{"formula": "Ra3In4O9", "sg": "R-3m", "xc": "DFT-r2SCAN", "ΔEf [eV/atom]": -2.18}
{"formula": "SrCrTi(PO4)3", "sg": "R3c", "xc": "r²SCAN+U", "ΔEf [eV/atom]": -2.84}
{"formula": "tetragonal GaPt12Mg3", "sg": "P4/mmm, tetragonal", "xc": "DFT-r2SCAN", "ΔEf [eV/atom]": -0.58}
{"formula": "tetragonal RhMn4Zr5", "sg": "P4/mmm, tetragonal", "xc": "DFT-r2SCAN", "ΔEf [eV/atom]": -0.17}
{"formula": "trigonal CaAg2Rb3Cl9", "sg": "P-3m1, trigonal", "xc": "r²SCAN+rVV10", "ΔEf [eV/atom]": -1.74}
{"formula": "RbLiSb2Cl8", "sg": "P-1", "xc": "r²SCAN+rVV10", "ΔEf [eV/atom]": -1.43}
{"formula": "monoclinic NiTa2Si2", "sg": "C2/m, monoclinic", "xc": "DFT-r2SCAN", "ΔEf [eV/atom]": -0.67}
{"formula": "triclinic Ti2Sr5N6", "sg": "P-1, triclinic", "xc": "DFT-r2SCAN", "ΔEf [eV/atom]": -1.30}